Computed values

crystal & symmetry & system & theory & remark & electron affinity [eV] \\
\hline
(010)-oriented Sn2Te5 surface & C2/m, monoclinic & film thickness 4.3 Å & BEEF-vdW & - & 4.1 \\
(110)-oriented BaTiV2O8 surface & C2/m, monoclinic & film thickness 4.7 Å & HISS+SOC & - & 4.5 \\
(001)-oriented HgPb2Br4 surface & C2/m, monoclinic & film thickness 14.4 Å & SOGGA & - & 4.2 \\
(100)-oriented LiCl2 surface & P-1, triclinic & film thickness 17.5 Å & HSE06 & - & 3.8 \\
(11-20)-oriented lithium borocarbide surface & P6_3/mmc, hexagonal & film thickness 4.1 Å & vdW-DF-cx & - & 3.7 \\
CoAlCl6 & - & neutral Cl vacancy in a sheet, 32-atom cell & PBEsol & doubtful & 5.5 \\
(11-20)-oriented Ba2AgAuAs2 surface & P-6m2, hexagonal & film thickness 6.8 Å & v2-sregTM & - & 3.6 \\
SnPt3S4Se4 & Cm, monoclinic & ultrathin sheet, 2-layer & optB88-vdW & doubtful & 5.2 \\